Calculated properties

We ran r²SCAN+rVV10 on W2Se3Te in P-6m2 and found that its mass per unit volume is 9.238 g cm⁻³, its mean NN distance is 2.584 Å, its unit-cell edge length a is 3.361 Å, its c is 26.91 Å and its mean distance d_avg of the 6 nearest atoms from the W site is 2.584 Å.